Computed values

Formula	Symmetry	Theory	Lowest optical-branch frequency at the BZ center (negative for an imaginary mode) [cm⁻¹]
HfTa3Cr4	P4/mmm	PET-OMat-S (machine-learned potential)	86.70
HgZn3Se4	I-42m	PET-MAD-S 1.6 (machine-learned potential)	43.91
Hg<sub>3</sub>STe<sub>2</sub>	#44	PET-OMAD-S (machine-learned potential)	15.26
fluorite-type NiSi<sub>2</sub>	-	PET-OMat-S (machine-learned potential)	292.0